Calculated properties

## dissociative electron attachment to gas-phase WH2Cl3 yielding WHCl3⁻ + H
PBE0-D3(BJ)//ωB97X-D3(BJ) results
remark: not checked against measurements; a structure keeps a stray imaginary mode
thermochemical threshold energy at 0 K: 0.31 eV

## SiBCN (amorphous, 8 at% H, model formula Si28B24N54C8H10), one CH4 molecule, most stable site in a single supercell, center 2.42 Å from the nearest unperturbed host atom, shortest guest–host distance d(H–H) = 2.20 Å
r²SCAN on r²SCAN+rVV10 geometries results
remark: not checked against measurements; the glass is a bond-switching model; for the intact gas, which may also react with the glass
solution energy (from the free gas, negative if bound): -0.10 eV

## a 2-atom Mo cluster on Cu(111), lowest form found, unreacted with the surface
RPBE results
remark: the same calculation in r2SCAN+rVV10 missed its lab check
binding energy per atom against isolated adatoms (positive if bound): 1.34 eV
energy to detach one atom as an isolated adatom: 2.68 eV
energy per atom relative to the bulk metal: 2.28 eV
binding energy per atom against free atoms (positive if bound): 3.37 eV

## Ce-alloyed polar Pca2₁ ZrO2 with Ce on 6.25% of cation sites, (001) film with ε_xx = ε_yy = -2% in the film plane, one quasirandom Zr30Ce2O64 supercell, monodomain, index 1 for the long axis, index 3 for the polarization direction relative to fluorite
PBEsol results
remark: not checked against measurements
piezoelectric constant d33,f of a clamped film (along its normal): -2.62 pm/V

## gaseous GeCl, name: chlorogermylidyne radical
binary-encounter-Bethe (BEB) theory on Hartree-Fock orbitals with an ωB97M-V threshold results
remark: not checked against measurements
electron-impact ionization rate coefficient (Maxwellian electrons, kT = 2 eV): 6.3e-16 m³/s
electron-impact ionization rate coefficient (Maxwellian electrons, kT = 3 eV): 3.4e-15 m³/s
electron-impact ionization rate coefficient (Maxwellian electrons, kT = 5 eV): 1.6e-14 m³/s
electron-impact ionization rate coefficient (Maxwellian electrons, kT = 10 eV): 6.6e-14 m³/s

## MeCHO adsorbed on bare Ru(0001), associative (non-dissociative) adsorption at 0.99 nm⁻²
vdW-DF2 results
remark: at best metastable, as a reacted form is lower in r2SCAN+rVV10
shortest bond from adsorbate O to surface Ru: 2.09 Å

## amorphous Si36O75H6 cell representing SiO2 with one OH per six silicon atoms, reaction Si-O + HCl → Si-Cl + H-O of one molecule with one Si-O bond, arithmetic mean across 3 typical bonds
rev-vdW-DF2 on r²SCAN+rVV10 geometries results
remark: barely checked against measurements; the glass is a bond-switching model; probably about 0.2 eV too low, to judge by coupled cluster on molecules; at some sites the attacked bond doesn't fully break
activation barrier (from the molecule's lowest state beside the bond): 1.80 eV

## gas-phase dissociative ionization e⁻ + BMeI → BMe + I⁺ + 2 e⁻
r²SCAN-D4//ωB97X-D3(BJ) results
remark: not checked against measurements
thermochemical threshold energy at 0 K: 13.31 eV

## unsupported 6-cation-layer slab model of the rutile (P42/mnm) SnO2 (100) surface, (2×1) surface cell, 2 × (O → NH) substitution per face per 30 Å²
r²SCAN+rVV10 results
remark: not checked against measurements; sensitive to the arrangement of H
effective coordination number in cation layer 1 (counted from the face with the higher vacuum level): 4.9
effective coordination number in cation layer 2 (counted from the face with the higher vacuum level): 6.0
effective coordination number in cation layer 3 (counted from the face with the higher vacuum level): 6.0
effective coordination number in cation layer 4 (counted from the face with the higher vacuum level): 6.0
effective coordination number in cation layer 5 (counted from the face with the higher vacuum level): 6.0
effective coordination number in cation layer 6 (counted from the face with the higher vacuum level): 4.9

## cation-substituted wurtzite AlN with 12.5 Mg and 12.5 Zr atoms per 100 cation sites and all dopants in every other cation layer perpendicular to the c axis, relaxed lattice, Al36Mg6Zr6N48 simulation cell
LDA results
remark: not checked against measurements
lattice constant a: 3.181 Å
lattice constant c: 5.023 Å

## cyclo[CH2CH2CH2CHCH] adsorbed on Si/Ti-terminated C54-TiSi2(131) (axes a < b < c)
detailed balance with unit sticking on rev-vdW-DF2 results
remark: this method missed its lab check on binding energies
log10 of the desorption rate constant in s⁻¹ (200 °C): 5.2
log10 of the desorption rate constant in s⁻¹ (300 °C): 7.5
log10 of the desorption rate constant in s⁻¹ (400 °C): 9.0

## diamond (C), boron in an interstitial position, lowest-energy configuration for each charge state
HSE06 results
remark: a doubtful state
change in formation energy at a hydrostatic volume change of -1.5% (charge 0): 501 meV
change in formation energy at a hydrostatic volume change of +1.5% (charge 0): -491 meV
change in formation energy at -2% biaxial strain in the (001) plane in the most favourable orientation (charge 0): 686 meV
change in formation energy at +2% biaxial strain in the (001) plane in the most favourable orientation (charge 0): -1466 meV
change in formation energy at -1% strain under uniaxial stress along [110] in the most favourable orientation (charge 0): 148 meV
change in formation energy at +1% strain under uniaxial stress along [110] in the most favourable orientation (charge 0): -499 meV

## gas-phase reaction MoO2 → MoO + O
a collision-limit estimate on PBE0-D3(BJ) results
remark: not checked against measurements
log10 of an upper bound on the high-pressure rate constant in s⁻¹ (200 °C): -50.0
log10 of an upper bound on the high-pressure rate constant in s⁻¹ (300 °C): -38.4
log10 of an upper bound on the high-pressure rate constant in s⁻¹ (400 °C): -30.2

## polar Pca2₁ Hf0.5Zr0.5O2 containing La on 6.25% of cation sites together with compensating O-site vacancies on 1.56% of O sites, (111) film, ε_xx = ε_yy = 0%, single SQS cell (Hf15Zr15La2O63)
r²SCAN+rVV10 results
mean Born effective charge of La: 4.30 e
mean Born effective charge of Hf: 5.23 e
mean Born effective charge of Zr: 5.29 e
mean Born effective charge of O: -2.64 e

## nitrogen incorporated in place of oxygen in an amorphous oxide of In, Ga and Zn in the atomic ratio 1:1:2, at an O position whose bonds measured 1.86 and 1.88 Å to Ga and 1.99 Å to Zn before the defect was introduced
DD-PBE0 results
remark: a learned potential made the glass; not checked against measurements, and a related check on crystals missed; a single hole may be bound too weakly; one site in one model; includes a lasting rearrangement of the glass
transition level below conduction band (+1/0): 2.04 eV
transition level above valence band (+1/0): 1.37 eV

## InGaZnO4 (space group P2/m, #10), vacant zinc site adjacent to a silicon substitutional on gallium, Ga and Zn ordered in rows, charge 0, spin 1/2, about C1 symmetry, nucleus: Ga with 5 O at 1.87 to 2.18 Å, 1.89 Å from the atom with the most spin
PBEsol on HSE06 geometries results
remark: this charge is never the stable one
quadrupole coupling eQVzz/h of ⁶⁹Ga: -8.84 MHz
net spin on the atom (in its Voronoi cell): -0.006 electrons

## Br-covered Ir(111) (3.9 Br atoms per nm² on the terrace), etch step *IrBr2 + *Br → IrBr3(g) (the Ir is an adatom, and takes Br from the terrace), 1.02 nm^2 surface supercell
rev-vdW-DF2//r²SCAN+rVV10 results
remark: not checked against measurements; its electronic state is in doubt; the open-shell product is less sure
reaction energy (to the separated products): 4.64 eV
desorption energy of the gaseous product: 4.61 eV

## gaseous GaMe(PH3), name: methyl(phosphine)gallium
ωB97M-V//ωB97X-D3(BJ) results
ground-state spin multiplicity: 1

## a-SiO2 with 4.1 OH/nm², reaction O-H* + O-SiH3* → (O)2SiH2* + H2 (later ligand exchange; following O-H* + SiH3(NiPr2) → O-SiH3* + HNiPr2; the grafted Si is bonded to one O of the surface), periodic surface cell, 1.45 nm²
transition-state theory on RPBE//r²SCAN+rVV10 results
remark: r2SCAN+rVV10 missed its lab check on barriers; one patch of a glass that a learned potential made
log10 of the rate constant of crossing the barrier in s⁻¹ (100 °C): -5.6
log10 of the rate constant of crossing the barrier in s⁻¹ (200 °C): -2.1
log10 of the rate constant of crossing the barrier in s⁻¹ (300 °C): 0.1
log10 of the rate constant of crossing the barrier in s⁻¹ (400 °C): 1.7

## beta-Si3N4, aluminum in an interstitial position, charge state +3, free-carrier scattering neglected, defect concentration 1 × 10²⁰ cm⁻³, T = 300 K, RTA
PBEsol (partly with r²SCAN force constants) + T-matrix and Boltzmann transport results
remark: the same calculation in r2SCAN missed its lab check on dopants that give free carriers; the defect's scattering is probably a little low; this method makes the pure crystal's conductivity far too high
phonon frequency (below which 50% of the heat is carried): 3.7 THz
phonon mean free path (below which 50% of the heat is carried): 190 nm

## C2H4 on H-terminated Si(111), all top-layer Si dangling bonds capped by H, associative (non-dissociative) adsorption at 0.87 nm⁻²
ωB97M-V//r²SCAN+rVV10 results
remark: not checked against measurements; at best metastable, as a reacted form is lower in r2SCAN+rVV10
adsorption energy (negative if bound): -0.17 eV

## metal-insulator-metal stack (amorphous HfO2, Ti3AlC(001) electrodes), Al atom (bonded to 2 O at 1.82 to 1.84 Å and 4 Ti at 2.77 to 2.87 Å; in the electrode's outer plane) in a stack
PBEsol ΔSCF on r²SCAN geometries results
remark: atoms' shifts narrowly missed their lab check; one small model of the interface; the stack's own moments are left out; the frozen core made Al's shifts 12% off in test molecules
core-level Al 2p binding-energy shift (relative to the mean line inside the electrode): 0.61 eV
initial-state part of the Al 2p shift (relative to the mean line inside the electrode): 0.33 eV
final-state (screening) part of the Al 2p shift (relative to the mean line inside the electrode): 0.28 eV

## gas-phase electron-impact dissociative ionization e + InH(NH3) → InH⁺ + NH3 + 2e
B2GP-PLYP-D3(BJ)//ωB97X-D3(BJ) results
remark: not checked against measurements
thermochemical threshold energy at 0 K: 8.32 eV

## freestanding ZrO2 membrane with (110) faces and 8 cation layers, derived from the polar oIII polymorph (Pca2_1), [001] polar axis, nitrogen replacing surface oxygen, 1 × (2 N for 3 O) per face per 37 Å²
r²SCAN+rVV10 results
remark: not checked against measurements
surface stress along the cell's 5.08 Å edge (positive if tensile): -3.13 N/m
surface stress perpendicular to the cell's 5.08 Å edge (positive if tensile): 3.31 N/m
magnitude of the shear surface stress along the cell's 5.08 Å edge: 0.01 N/m

## adsorbate-free W(110), surface W atom (bonded to 10 W, and to Cl and Hf of the adsorbate; 0.1 Å above the adsorbate-free surface's top heavy atom; one of 3 alike) beside the adsorbed product of the step HfCl4 → HfCl3* + Cl*, coverage = 0.88/nm2
r²SCAN+rVV10 results
remark: the product may have lower forms
shortest bond length W-W: 2.71 Å
longest bond length W-W: 3.25 Å
bond length W-Cl (to the adsorbate): 2.59 Å
bond length W-Hf (to the adsorbate): 3.08 Å

## gaseous Mg(OSiMe3), name: (trimethylsiloxo)magnesium
ωB97M-V//ωB97X-D3(BJ) results
remark: not checked against measurements
adiabatic electron affinity: 1.47 eV

## In2O3 (amorphous), O atom (bonded to 4 In; 3.07 Å from the defect) at interstitial H (charge +1; as a hydroxyl; nearest metals In at 2.6 Å, In at 2.6 Å, In at 2.6 Å, In at 3.1 Å and In at 3.5 Å)
r²SCAN results
remark: such values missed their lab check; a learned potential made the glass
quadrupole coupling C_Q of ¹⁷O: -2.29 MHz
field-gradient asymmetry η: 0.57

## gas-phase EI fragmentation V(O)H2 + e⁻ → [VH2]⁺ (rearrangement ion) + O + 2e⁻
r²SCAN-D4//ωB97X-D3(BJ) results
remark: not checked against measurements
thermochemical threshold energy at 0 K: 13.58 eV

## hexagonal GaN, cadmium substitutional on gallium, N↑ − N↓ equivalent to 1 μB at q = 0 and 0 μB at q = -1
HSE06 results
transition level above valence band (0/-1): 0.47 eV
transition level below conduction band (0/-1): 2.74 eV
observed: GaN (P63mc): defect level above the valence band 550 meV (for Cd, acceptor); GaN (wurtzite, P63mc): defect level above the valence band 0.55 eV (for Cd, acceptor, Ga site)

## Mo (space group Im-3m, #229), carbon in an interstitial position, minimum-energy geometry along the jump path
RPBE results
remark: the same calculation in PBEsol missed its lab check
relaxation volume: 8.6 Å³

## diamond-cubic Ge (space group Fd-3m, #227), carbon–vacancy pair, N↑ − N↓ equivalent to 2 μB at q = -2 and 1 μB at q = -3
HSE06 results
remark: the spin is unsure; less sure for a partly filled level; depends on the cell's size; such values missed their lab check
relaxation energy (charge -2, from the geometry of charge -3): 0.06 eV
Huang Rhys factor (charge -2, from the geometry of charge -3): 4.6
effective phonon energy (charge -2, along the -2/-3 configuration coordinate): 12 meV
relaxation energy (charge -3, from the geometry of charge -2): 0.06 eV
Huang Rhys factor (charge -3, from the geometry of charge -2): 4.8
effective phonon energy (charge -3, along the -2/-3 configuration coordinate): 13 meV

## gaseous MnMe, name: methylmanganese
ωB97M-V without VV10//ωB97X-D3(BJ) results
remark: a ground state's spin is unsure
dipole moment: 0.55 D